r²SCAN+rVV10 run on amorphous SiO₂ with 4.1 OH/nm², band of the bend of OH bonded to Si (mixed with the motion of the slab's own bonds; the 3rd highest in wavenumber of 3 such; one mode per cell) at the reacting site before the step O-H* + SiMe3(OEt) → O-SiMe2(OEt)* + CH4, 1.5 nm² supercell (remark: one small patch, and a learned potential made the glass; less sure, as it couples to atoms that were held) finished: share of the named motion in the band = 69 %